DFT results

HISS gives tetragonal AsTaO4 (I41/a) (remark: without LO-TO splitting) a highest zone-center phonon frequency of 819 cm-1.